| Compound | Symmetry | Case | Functional | Remark | Result | lab value |
|---|---|---|---|---|---|---|
| hexagonal close-packed magnesium | - | Ag_Mg, 1/36 substitution | PBEsol | - | D(E) averaged from about 0.4 eV below to about 0.4 eV above EF 0.388 states/eV per atom | - |
| SrIrO3 | Cmcm | V_O^{×} (4-fold site), 30-site supercell, all Δμ = 0 relative to the elemental phases | r2SCAN+rVV10 | doubtful: it includes the strain energy of another functional's geometry | E_f 4.04 eV | - |
| Pb2SnI6 | P-3m1 | - | r2SCANh | - | calculated width of the largest electronic gap close to EF 2.702 eV; calculated HOMO-LUMO gap 2.702 eV | - |
| nickel monosilicide (NiSi) | Pmmn | Zn_Ni, +0.75% equibiaxial strain parallel to (001), Zn doping level 25% | LDA | - | D(E) averaged from about 0.4 eV below to about 0.4 eV above EF 0.380 states/eV per atom | - |
| InGaAl2O6 | Cm | - | PBEsol | - | mean atomic volume 10.4 A^3/atom | - |
| monoclinic hafnium oxide | - | - | PBE | doubtful: it includes the strain energy of another functional's geometry | E_form -3.56 eV atom⁻¹ | formation enthalpy = -1144.7 kJ/mol (monoclinic, 298 K) |
| RuRh(11-20) surface | R-3m | t_film = 4.0 Å | PBEsol | - | average nearest-neighbour interatomic distance 2.494 Å; height difference between the highest and lowest nuclei in the film 2.474 Å; minimum distance between any two atoms 2.403 Å | - |
| TiSn2S6 | C2/m | sheet, 2 layers | PET-OMat-S+D3(BJ) (machine-learned potential) | - | cleavage energy Ecl 0.37 J/m2 | - |
| In2GaSbAs2 | P3m1 | Al_Ga, 1/4 substitution | PBE+D3(BJ) | doubtful: it includes the strain energy of another functional's geometry | energy of substitution -0.02 eV | - |
| MoAl5 | R-3c | - | LDA | - | D(E) averaged from about 0.4 eV below to about 0.4 eV above EF 0.245 states/eV per atom | - |
| PdNiGeSi(001) surface | P2_1/m | t_film = 18.0 Å | r2SCAN+rVV10 | - | surface formation energy 1.62 J/m2 | - |
| beta-silicon nitride | - | Li_i^{×}, supercell size: 28 atoms, chemical potential limit: Si-rich | rev-vdW-DF2 | doubtful: it includes the strain energy of another functional's geometry | E_f 2.18 eV | - |
| Ga4Al2P3N3 | Pm | - | PBEsol | - | mean atomic volume 15.2 A^3/atom | - |
| β-cobalt(111) surface | - | t_film = 8.0 Å | WC | - | magnetization M 1.66 μ_B/atom | - |
| Ca3Cu2O4Cl2 | I4/mmm | V_O^{×}, 44-site supercell, all Δμ = 0 relative to the elemental phases | r2SCAN | - | E_f 2.96 eV | - |
| VGe2Sb(11-20) surface | R3m | t_film = 3.6 Å | PBEsol | - | surface formation energy 0.84 J/m2 | - |